Q: What does r2SCAN+rVV10 give for the etch step (*N)2SiF2 + CF4(g) → (*N)SiF3 + *N(CF3) (CF4 breaking the Si-N back bond; once the site has reacted with 1 HF; the site also has a dative bond to *NH2) on (0001) surface of β-Si$_3$N$_4$ terminated by F (6.0 nm⁻²) and NH (6.0 nm⁻²) (cell area 1.50 nm²) (remark: this method missed its lab check on barriers)?
A: The activation energy from the adsorbed state is 3.19 eV, the TS energy relative to isolated reactants is 2.94 eV, the reverse barrier height is 2.89 eV and the overall activation barrier ΔE‡ (largest uphill difference between any state and a subsequent one) is 3.19 eV.

Q: What does hybrid DFT (HSE06) give for F_O in a-Ga$_2$O$_3$ (mean over 5 sites with 3 Ga around the defect's anion) (remark: a learned potential made the glass; not checked against measurements; a lower hop is often missed; one hop doesn't show how mobile it is)?
A: The minimum migration barrier for a single F hop in the +1 charge state is 1.02 eV.

Q: What does rev-vdW-DF2 give for CH$_3$CH$_2$OH on Ru(0001) with 2.9 TMM nm⁻² preadsorbed (1.02 nm² cell, tmm: trimethylenemethane)?
A: The length of the longest C-H bond within the adsorbed species is 1.11 angstrom, the C–C bond length in the adsorbate is 1.52 angstrom, the d(C–O) in the adsorbate is 1.44 angstrom and the d(O–H) in the adsorbate is 0.97 angstrom.

Task: estimate the PBEsol on HSE06 geometries result for Ge on Al's site next to Hf on Al's site in wurtzite AlN (P63mc) (charge +1, spin 1/2, about C1 symmetry, nucleus: Al with 4 N at 1.88 to 1.89 Å, 3.16 Å from the atom with the most spin) (remark: this charge is never the stable one).
Answer: aluminum-27 nuclear quadrupole coupling eQV_zz/h 1.98 MHz and spin density integrated over the atom's Voronoi cell 0.014 electrons